monoclinic hafnium oxide (space group No. 14), N_O-Sn_Hf complex, charge 0, spin 1/2, on the O site with 3 Hf at a mean 2.08 Å, about C1 symmetry, nucleus: O with 4 Hf at 2.13 to 2.25 Å, 2.98 Å from the atom with the most spin | HSE06 (remark: this charge is never the stable one) | ¹⁷O A_iso -4.65 MHz | anisotropic part b of the ¹⁷O hyperfine interaction (A∥ = a_iso + 2b) -2.25 MHz | ¹⁷O quadrupolar coupling constant C_Q -0.69 MHz | asymmetry parameter of the electric-field-gradient (EFG) tensor 0.30 | N↑ − N↓ in the atom's Voronoi cell 0.013 electrons | spin-up minus spin-down s occupation in the atom's PAW sphere 0.001 electrons
α-quartz germanium dioxide, Hf_Ge-V_O complex, charge +1, spin 1/2, about C1 symmetry, nucleus: O with 2 Ge at 1.73 to 1.77 Å, 1.77 Å from the atom with the most spin | DD-PBE0 on HSE06 geometries (remark: this charge is never the stable one) | ¹⁷O A_iso -106 MHz | anisotropic part b of the ¹⁷O hyperfine interaction (A∥ = a_iso + 2b) -11.9 MHz | ¹⁷O quadrupolar coupling constant C_Q -8.02 MHz | N↑ − N↓ in the atom's Voronoi cell 0.078 electrons
monoclinic ZrO2 (space group P21/c), Ni on Zr's site, charge 0, spin 1, about C1 symmetry, nucleus: O with 3 Zr at 2.05 to 2.20 Å, 4.08 Å from the atom with the most spin | PBEsol on HSE06 geometries (remark: a lower, rearranged state exists; not a gapped ground state in this method) | ¹⁷O A_iso -2.89 MHz | anisotropic part b of the ¹⁷O hyperfine interaction (A∥ = a_iso + 2b) -5.07 MHz | N↑ − N↓ in the atom's Voronoi cell 0.063 electrons
α-alumina, Si_Al-Zn_Al complex, charge -1, spin 1/2, about C1 symmetry, nucleus: O with 3 Al at 1.80 to 1.91 Å, 2.3 Å from the atom with the most spin | DD-PBE0 on HSE06 geometries (remark: this charge is never the stable one) | ¹⁷O A_iso -98.4 MHz | anisotropic part b of the ¹⁷O hyperfine interaction (A∥ = a_iso + 2b) -12.1 MHz | ¹⁷O quadrupolar coupling constant C_Q 2.47 MHz | N↑ − N↓ in the atom's Voronoi cell 0.086 electrons
HZO (space group No. 7), Co_Hf, polar orthorhombic phase, Hf and Zr in alternate (001) planes, charge -3, spin 1, about C1 symmetry, nucleus: O with 2 Zr at 2.09 to 2.14 Å and 1 Hf at 2.16 Å, 2.42 Å from the atom with the most spin | PBEsol on HSE06 geometries | ¹⁷O A_iso -9.96 MHz | anisotropic part b of the ¹⁷O hyperfine interaction (A∥ = a_iso + 2b) -1.71 MHz | ¹⁷O quadrupolar coupling constant C_Q -0.83 MHz | N↑ − N↓ in the atom's Voronoi cell 0.018 electrons
monoclinic gallium oxide, Ti_Ga-O_i complex, charge 0, spin 1/2, on the Ga site with 6 O at a mean 2.00 Å, about C1 symmetry, nucleus: O with 3 Ga at 1.81 to 1.96 Å, 4.35 Å from the atom with the most spin | HSE06 (remark: this charge is never the stable one) | ¹⁷O A_iso -16.6 MHz | anisotropic part b of the ¹⁷O hyperfine interaction (A∥ = a_iso + 2b) -4.94 MHz | ¹⁷O quadrupolar coupling constant C_Q 6.47 MHz | asymmetry parameter of the electric-field-gradient (EFG) tensor 0.16 | N↑ − N↓ in the atom's Voronoi cell 0.027 electrons | spin-up minus spin-down s occupation in the atom's PAW sphere 0.002 electrons
bixbyite yttrium oxide, Sc_Y, charge +1, spin 1/2, on the Y site with 6 O at a mean 2.28 Å, about C1 symmetry, nucleus: O with 4 Y at 2.23 to 2.34 Å, 3.06 Å from the atom with the most spin | DD-PBE0 on HSE06 geometries | ¹⁷O A_iso -2.04 MHz | anisotropic part b of the ¹⁷O hyperfine interaction (A∥ = a_iso + 2b) -3.40 MHz | ¹⁷O quadrupolar coupling constant C_Q 0.76 MHz | N↑ − N↓ in the atom's Voronoi cell 0.017 electrons
periclase (magnesium oxide), F_O-F_O complex, charge +1, spin 1/2, about D2h symmetry, nucleus: O with 6 Mg at 2.09 to 2.12 Å, 3.64 Å from the atom with the most spin, mean of 8 alike | DD-PBE0 on HSE06 geometries (remark: this charge is never the stable one) | ¹⁷O A_iso -12.9 MHz | anisotropic part b of the ¹⁷O hyperfine interaction (A∥ = a_iso + 2b) -0.35 MHz | N↑ − N↓ in the atom's Voronoi cell 0.004 electrons
wurtzite zinc(II) oxide (space group P6_3mc, hexagonal), Tc on the Zn site, charge +1, spin 2, about Cs symmetry, nucleus: O with 3 Zn at 1.95 to 1.98 Å and 1 Tc at 2.19 Å, 2.19 Å from the atom with the most spin | PBEsol on HSE06 geometries | ¹⁷O A_iso -22.9 MHz | anisotropic part b of the ¹⁷O hyperfine interaction (A∥ = a_iso + 2b) -1.52 MHz | ¹⁷O quadrupolar coupling constant C_Q -0.59 MHz | N↑ − N↓ in the atom's Voronoi cell 0.156 electrons
zircon-type hafnium silicate, Mn_Hf, charge 0, spin 3/2, about C2v symmetry, nucleus: O with 1 Si at 1.60 Å and 1 Hf at 2.00 Å, 2.81 Å from the atom with the most spin, mean of 2 alike | PBEsol on HSE06 geometries | ¹⁷O A_iso -1.59 MHz | anisotropic part b of the ¹⁷O hyperfine interaction (A∥ = a_iso + 2b) -1.53 MHz | ¹⁷O quadrupolar coupling constant C_Q -3.12 MHz | N↑ − N↓ in the atom's Voronoi cell 0.022 electrons
rutile SnO2 (space group P42/mnm), Co on Sn's site, charge +1, spin 1, about C2v symmetry, nucleus: O with 1 Co at 1.81 Å and 2 Sn at 2.13 Å, 1.81 Å from the atom with the most spin | PBEsol on HSE06 geometries (remark: the ground state is unsure; another electronic state than HSE06's; not a gapped ground state in this method) | ¹⁷O A_iso -3.55 MHz | anisotropic part b of the ¹⁷O hyperfine interaction (A∥ = a_iso + 2b) -10.5 MHz | ¹⁷O quadrupolar coupling constant C_Q -5.49 MHz | N↑ − N↓ in the atom's Voronoi cell 0.142 electrons
anatase titanium dioxide (space group No. 141), Zn_Ti, charge -1, spin 1/2, about C2v symmetry, nucleus: O with 3 Ti at 1.92 to 1.99 Å, 2.7 Å from the atom with the most spin, mean of 4 alike | DD-PBE0 on HSE06 geometries (remark: this charge is never the stable one) | ¹⁷O A_iso -8.73 MHz | anisotropic part b of the ¹⁷O hyperfine interaction (A∥ = a_iso + 2b) -7.21 MHz | ¹⁷O quadrupolar coupling constant C_Q -1.12 MHz | N↑ − N↓ in the atom's Voronoi cell 0.042 electrons
zircon (ZrSiO4), F_O-V_O complex, charge -2, spin 1/2, about Cs symmetry, nucleus: O with 1 Si at 1.73 Å and 2 Zr at 2.10 to 2.23 Å, 3.89 Å from the atom with the most spin, mean of 2 alike | HSE06 | ¹⁷O A_iso -16.4 MHz | anisotropic part b of the ¹⁷O hyperfine interaction (A∥ = a_iso + 2b) -1.14 MHz | ¹⁷O quadrupolar coupling constant C_Q -2.87 MHz | asymmetry parameter of the electric-field-gradient (EFG) tensor 0.87 | N↑ − N↓ in the atom's Voronoi cell 0.009 electrons | spin-up minus spin-down s occupation in the atom's PAW sphere 0.002 electrons
alpha-quartz silica, B_Si-Li_i complex, charge +1, spin 1/2, about C1 symmetry, nucleus: O with 2 Si at 1.60 to 1.63 Å, 2.51 Å from the atom with the most spin | HSE06 | ¹⁷O A_iso -4.46 MHz | anisotropic part b of the ¹⁷O hyperfine interaction (A∥ = a_iso + 2b) -13.0 MHz | ¹⁷O quadrupolar coupling constant C_Q -5.19 MHz | asymmetry parameter of the electric-field-gradient (EFG) tensor 0.45 | N↑ − N↓ in the atom's Voronoi cell 0.068 electrons | spin-up minus spin-down s occupation in the atom's PAW sphere 0.001 electrons